DFT results

Task: estimate the one-shot HSE06 on r2SCAN+rVV10 orbitals and geometries result for a free-standing (110) film of 6 cation layers cut from rutile (P42/mnm) TiO2 (2×1 cell, bare, doped with 1 Ca for Ti and 1 O vacancy per 38 Å² cell, dopants in the outermost cation layer) (remark: the same calculation in r2SCAN+rVV10 missed its lab check).
Answer: Ca segregation energy relative to the film centre, negative when favourable -1.423 eV per Ca